Computed values

According to TASK on r2SCAN+rVV10 geometries, S-substituted 2H-WSe$_{2}$ (P63/mmc, 6.25% of the Se sublattice, 2.0×10²¹ dopants/cm³) (bulk layered crystal, periodic array of neutral dopants, at the undoped r2SCAN+rVV10 lattice, no spin-orbit coupling) (remark: not checked against measurements) has a VBM shift upon doping, with host-core alignment of 0.016 eV, a fraction of spectral weight preserved at the valence band edge of 100 % and a S-projected weight of the valence-band edge of 2.4 %. According to LAK on r2SCAN geometries, rutile GeO$_{2}$ (P42/mnm) with a 4.17% Ta fraction on the Ge sublattice (1.5×10²¹ cm⁻³) (periodic array of neutral dopants, at the undoped r2SCAN lattice, no spin-orbit coupling) (remark: not checked against measurements) has a VBM shift upon doping, with host-core alignment of -0.022 eV, a fraction of spectral weight preserved at the valence band edge of 99 %, a Ta-projected weight of the valence-band edge of 0.1 % and a VB edge exchange splitting (minority spin minus majority spin) of 0.000 eV. At the r2SCAN level, InSb (F-43m) with Cd on 6.25% of the In sites (9.0×10²⁰ cm⁻³) (periodic array of neutral dopants, at the undoped r2SCAN+rVV10 lattice, no spin-orbit coupling) (remark: not checked against measurements) shows a VBM shift upon doping, with host-core alignment of 0.099 eV, a fraction of spectral weight preserved at the valence band edge of 98 %, a Cd-projected weight of the valence-band edge of 2.0 %, a CBM shift upon doping, with host-core alignment of 0.125 eV, a spectral weight P$_{Km}$(k) of the conduction band edge state of 98 % and a percentage contribution of cadmium to the conduction band minimum (CBM) of 2.1 %. At the LAK on r2SCAN geometries level, α-Ga2O3 (R-3c) with Ge on 3.12% of the Ga sites (1.3×10²¹ cm⁻³) (periodic array of neutral dopants, at the undoped r2SCAN lattice, no spin-orbit coupling) (remark: not checked against measurements) shows a VBM shift upon doping, with host-core alignment of -0.040 eV, a fraction of spectral weight preserved at the valence band edge of 98 %, a Ge-projected weight of the valence-band edge of 0.0 %, a CBM shift upon doping, with host-core alignment of -0.139 eV, a spectral weight P$_{Km}$(k) of the conduction band edge state of 98 % and a percentage contribution of germanium to the conduction band minimum (CBM) of 3.7 %. At the TASK on r2SCAN+rVV10 geometries level, 2H-MoS2 (P63/mmc) with Fe on 4.17% of the Mo sites (7.7×10²⁰ cm⁻³) (bulk layered crystal, periodic array of neutral dopants, at the undoped r2SCAN+rVV10 lattice, site symmetry mm2, no spin-orbit coupling) (remark: not checked against measurements; another form is close in energy, and other methods may prefer it) shows a VBM shift upon doping, with host-core alignment of 0.016 eV, a fraction of spectral weight preserved at the valence band edge of 65 %, a Fe-projected weight of the valence-band edge of 6.8 %, a VB edge exchange splitting (minority spin minus majority spin) of -0.058 eV, a CBM shift upon doping, with host-core alignment of 0.004 eV and a spectral weight P$_{Km}$(k) of the conduction band edge state of 80 %. According to LAK on r2SCAN geometries, Si-doped AlSb (F-43m, 5.4×10²⁰ cm⁻³, 3.12% of Sb sites substituted) (periodic array of neutral dopants, at the undoped r2SCAN+rVV10 lattice, no spin-orbit coupling) (remark: not checked against measurements) has a VBM shift upon doping, with host-core alignment of 0.067 eV, a fraction of spectral weight preserved at the valence band edge of 99 %, a Si-projected weight of the valence-band edge of 2.1 %, a CBM shift upon doping, with host-core alignment of 0.043 eV, a spectral weight P$_{Km}$(k) of the conduction band edge state of 100 % and a percentage contribution of silicon to the conduction band minimum (CBM) of 0.6 %. At the LAK on r2SCAN geometries level, AlP (F-43m) with Ge on 6.25% of the Al sites (1.5×10²¹ cm⁻³) (periodic array of neutral dopants, at the undoped r2SCAN lattice, no spin-orbit coupling) (remark: not checked against measurements; its carriers are neither clearly free nor bound) shows a VBM shift upon doping, with host-core alignment of -0.041 eV, a fraction of spectral weight preserved at the valence band edge of 99 %, a Ge-projected weight of the valence-band edge of 1.1 %, a VB edge exchange splitting (minority spin minus majority spin) of 0.020 eV, a CBM shift upon doping, with host-core alignment of -0.054 eV and a spectral weight P$_{Km}$(k) of the conduction band edge state of 99 %. At the LAK on r2SCAN geometries level, heavily aluminum-doped ZnTe (F-43m, 1.1×10²¹ dopant atoms/cm³ on 6.25% of the zinc sites) (periodic array of neutral dopants, at the undoped r2SCAN+rVV10 lattice, no spin-orbit coupling) (remark: not checked against measurements) shows a VBM shift upon doping, with host-core alignment of -0.094 eV, a fraction of spectral weight preserved at the valence band edge of 97 %, an Al-projected weight of the valence-band edge of 0.3 %, a CBM shift upon doping, with host-core alignment of -0.117 eV, a spectral weight P$_{Km}$(k) of the conduction band edge state of 95 % and a percentage contribution of aluminum to the conduction band minimum (CBM) of 6.0 %. According to TASK on r2SCAN geometries, heavily silicon-doped BAs (F-43m, 1.1×10²¹ dopant atoms/cm³ on 3.12% of the boron sites) (periodic array of neutral dopants, at the undoped r2SCAN lattice, no spin-orbit coupling) (remark: not checked against measurements) has a VBM shift upon doping, with host-core alignment of -0.049 eV, a fraction of spectral weight preserved at the valence band edge of 99 %, a Si-projected weight of the valence-band edge of 1.1 %, a CBM shift upon doping, with host-core alignment of -0.125 eV, a spectral weight P$_{Km}$(k) of the conduction band edge state of 99 % and a percentage contribution of silicon to the conduction band minimum (CBM) of 4.1 %. According to LAK on r2SCAN geometries, AlSb (F-43m) with Si on 1.56% of the Sb sites (2.7×10²⁰ cm⁻³) (periodic array of neutral dopants, at the undoped r2SCAN+rVV10 lattice, no spin-orbit coupling) (remark: not checked against measurements) has a VBM shift upon doping, with host-core alignment of 0.039 eV, a fraction of spectral weight preserved at the valence band edge of 99 %, a Si-projected weight of the valence-band edge of 1.3 %, a CBM shift upon doping, with host-core alignment of 0.022 eV, a spectral weight P$_{Km}$(k) of the conduction band edge state of 100 % and a percentage contribution of silicon to the conduction band minimum (CBM) of 0.3 %. According to LAK on r2SCAN+rVV10 geometries, carbon-doped 2H-MoTe$_{2}$ (P63/mmc) at a doping level of 5.4×10²⁰ atoms/cm³ (2.08% Te-site substitution) (bulk layered crystal, periodic array of neutral dopants, at the undoped r2SCAN+rVV10 lattice, no spin-orbit coupling) (remark: not checked against measurements) has a VBM shift upon doping, with host-core alignment of -0.085 eV, a fraction of spectral weight preserved at the valence band edge of 85 %, a C-projected weight of the valence-band edge of 1.4 %, a CBM shift upon doping, with host-core alignment of 0.006 eV, a spectral weight P$_{Km}$(k) of the conduction band edge state of 92 % and a percentage contribution of carbon to the conduction band minimum (CBM) of 1.9 %. At the r2SCAN level, MgZnO2 (Pmc21) with F on 3.12% of the O sites (1.3×10²¹ cm⁻³) (ordered alloy, periodic array of neutral dopants, site beside 2 Mg and 2 Zn, at the undoped r2SCAN lattice, site symmetry m, no spin-orbit coupling) (remark: not checked against measurements; another form is close in energy, and other methods may prefer it) shows a VBM shift upon doping, with host-core alignment of -0.040 eV, a fraction of spectral weight preserved at the valence band edge of 90 %, a F-projected weight of the valence-band edge of 0.0 %, a CBM shift upon doping, with host-core alignment of -0.124 eV, a spectral weight P$_{Km}$(k) of the conduction band edge state of 98 % and a percentage contribution of fluorine to the conduction band minimum (CBM) of 1.1 %.